KLaMnTe3 (Cmcm) was studied in r2SCAN+rVV10, where its effective electron mass in the c direction equals 2.3 mₑ, its me* along a equals 2.6 mₑ and its b-axis electron effective mass equals 6.7 mₑ.